First-principles data

free-standing (101) slab of tetragonal (P42/nmc) Hf0.5Zr0.5O2 with 5 cation layers, top and bottom each with 4 extra O as peroxide per 45 Å² cell, alternating atomic layers of Hf and Zr, (hkl) in the 3.6 × 3.6 × 5.2 Å setting / r2SCAN+rVV10 (remark: not checked against measurements; it may have no barrier to the lower form; only metastable) / mean Bader charge of peroxide O bound to 3 cations (at the face with the higher vacuum level): -0.79 e